[r2SCAN+rVV10] amorphous SiO2 with 4.1 OH/nm², (cyclopentadienyl)tris(dimethylamido)hafnium adsorbed on a full inhibitor layer of (dimethylamino)dimethyl(octyl)silane (bound by SiMe2(nOct)(NMe2) + H* → SiC10H23* + C2H7N; 2.8 per nm²), 1.45 nm² cell (remark: one patch of a glass that a learned potential made; the slab has a lower form): shortest H(molecule)–H(inhibitor) distance = 2.20 angstrom, z(Hf, precursor) − z(top heavy atom, undisturbed layer) = -1.1 angstrom, net Bader charge of the adsorbed molecule = 0.03 e
[transition-state theory on r2SCAN+rVV10] bare Cu(111), reaction Al(iBu)3 → Al(iBu)2* + iBu* (Al(iBu)3 = triisobutylaluminium) at a full inhibitor layer of aniline (bound by aniline → C6H6N* + ½ H2; 5.4 per nm²), less one molecule per cell,, 1.48 nm² cell, gas at 10 Pa (remark: not checked against measurements; a surface atom is drawn up, over an unknown barrier; from a constrained structure, not a true saddle; with estimated vibrations): log10 of the forward prefactor in s⁻¹ at 250 °C, with the adsorbed state as the initial state = 13.2, log10 of the forward rate constant from the adsorbed state (s⁻¹) at 250 °C = -10.4
[r2SCAN+rVV10] amorphous HfO2 with 6.7 OH/nm², tricarbonyl(cycloheptatriene)molybdenum adsorbed, 1.19 nm² cell (remark: not checked against measurements; one patch of a glass that a learned potential made): molecular adsorption energy (negative if bound) = -1.22 eV
[r2SCAN+rVV10] clean TiN(100), tricarbonyl(trimethylenemethane)ruthenium adsorbed on a full inhibitor layer of acetone (bound by acetone → C3H5O* + ½ H2; 3.4 per nm²), 1.78 nm² cell (remark: its electronic state is in doubt): shortest O–Ti distance between the molecule and the surface (O in the molecule, Ti in the surface) = 2.30 angstrom, z(Ru, precursor) − z(top heavy atom, undisturbed layer) = 1.7 angstrom, net Bader charge of the adsorbed molecule = -0.04 e
[r2SCAN+rVV10] clean W(110), reaction [C8H17S]* + HfCl4 → Cl* + [C8H17S]HfCl3* at a full inhibitor layer of 1-octanethiol (bound by OctSH → C8H17S* + ½ H2; 6.1 per nm²), less one molecule per cell,, 1.48 nm² cell (remark: not checked against measurements): energy change of reaction from isolated reactants to adsorbed products = -0.09 eV, overall energy change of reaction from isolated reactants to isolated products = 2.44 eV
[RPBE//r2SCAN+rVV10] Ru(0001), with a full layer of H in fcc hollows, methoxo(methyl)bis(methylcyclopentadienyl)hafnium adsorbed, 1.01 nm² cell (remark: not checked against measurements; crowded by its periodic images): molecular adsorption energy (negative if bound) = 0.52 eV
[transition-state theory on rev-vdW-DF2//r2SCAN+rVV10] wurtzite CoO(0001) with 5.7 bridging OH per nm² (a model of cobalt's native oxide), carrying the product of O-H* + Mo(NtBu)2(NMe2)2 → O-Mo(NtBu)2(NMe2)* + HNMe2, H2 adsorbed, 1.40 nm² cell, gas at 10 Pa (remark: not checked against measurements; the reference surface relaxed to a lower form; this method nearly closes the oxide's gap): log10 of the equilibrium fractional coverage by the intact molecule at 250 °C, ignoring reactions = -7.4